When orthorhombic Rb3LuP2 [Ibam, No. 72] is calculated with HSE06, the calculated bandgap energy is 1.46 eV.
When trigonal ScAlCO [P3m1, No. 156] (start: r²SCAN) is calculated with GW (G₀W₀@r²SCAN), the calculated bandgap energy is 2.44 eV.
We ran HSE06 on YInS2 [P-3m1] and found that its calculated bandgap energy is 0.73 eV.
When orthorhombic KSr2Ni3N3 [Pmmm, No. 47] is calculated with r²SCAN, the calculated bandgap energy is 0.00 eV.
When tetragonal Tl2BaI4 [I4/mmm, No. 139] is calculated with HSE06, the calculated bandgap energy is 2.19 eV.
When YSbSiO6 [P312] is calculated with HSE06, the calculated bandgap energy is 5.91 eV.
We ran HSE06 on PtGeSe [Pca21] and found that its calculated bandgap energy is 0.92 eV.
We ran HSE06 on tetragonal Cu2MgSiSe4 [I-4, No. 82] and found that its calculated bandgap energy is 2.20 eV.